Computed values

* thortveitite-type erbium disilicate: DFT (PBEsol) shortest distance between two atoms 1.633 Å
* LaAl3O6 (C2/c): DFT (PBEsol) volume 12.9 Å³ per atom
* (111) Rh3Ni surface (Pm-3m), film thickness 4.3 Å: HSE06 hybrid DFT (remark: doubtful) work function 4.93 eV
* SnS (P4/nmm), (001) surface, 5.7 Å film: optB86b-vdW calculated smallest direct gap 1.326 eV; vs measured: bulk SnS (orthorhombic, Pnma): smallest direct gap = 1.3 eV (bulk)
* SrTeO3 (P21/c), Se substituting for Te, 1 in 8: DFT (PBEsol) substitution energy 0.19 eV
* (101) Zr2TiGa2 surface (P4/mbm), film thickness 9.9 Å: DFT (PBEsol) calculated band gap 0.00 eV
* Hf3ZrO8 (Pm), P substituting for O (site 2 of 8), 1 in 16: AM05 calculated widest gap near the Fermi level 1.094 eV, calculated gap between filled and empty levels 0.272 eV
* SrMgCu2 (P6_3/mmc), neutral antisite copper on the magnesium sublattice, 32-atom simulation cell, with respect to the elemental phases: HSE06 hybrid DFT (remark: doubtful: it includes the strain energy of another functional's geometry) formation energy 0.13 eV
* Mg2TaPt3 (P4/mmm), (110) surface, 8.1 Å film: HSE06 hybrid DFT calculated band gap 0.00 eV
* Ti6CuAlGa (P-6): r2SCAN meta-GGA bulk modulus 130 GPa
* (11-20) Ga2Al3As2Sb3 surface (R3m), film thickness 6.3 Å: TASK ionization energy 5.18 eV
* La3GaO (Pm-3m), boron-for-oxygen substitution, on 1 of 8 sublattice sites: DFT (PBEsol) density of states within about 0.4 eV of the Fermi level 0.684 states/eV per atom